DFT results

Task: estimate the rVV10 result for ZrW<sub>4</sub>Se<sub>10</sub> [P-3m1, No. 164].
Answer: volume 22 Å³/atom

Task: estimate the PET-OMat-S+D3(BJ) (machine-learned potential) result for KCaHgSb [P-43m].
Answer: formation energy -0.7 eV/atom

Task: estimate the PET-OMAD-S (machine-learned potential) result for In3Ga4SbAs6 [R3m] (+2% biaxial strain in the (0001) plane).
Answer: energy relative to the unstrained cell 7.029 meV/atom and mean in-plane stress, positive in tension 2.150 GPa

Task: estimate the DFT (r2SCAN) result for Ni<sub>5</sub>FeCo<sub>4</sub> [P4/mmm, No. 123] (keeping the Mn<sub>5</sub>FeCo<sub>4</sub> lattice).
Answer: net magnetic moment 1.5 μB/atom